First-principles data

Co$_2$PtNi (space group #123) | EAM (force field) | polycrystalline shear modulus in the Voigt-Reuss-Hill approximation 58.15 GPa | polycrystalline Young's modulus (Hill) 158.9 GPa | elastic stiffness constant C$_{11}$ 235.1 GPa | elastic stiffness constant C$_{12}$ 176.3 GPa | elastic stiffness constant C$_{13}$ 178.6 GPa | elastic stiffness constant C$_{33}$ 241.3 GPa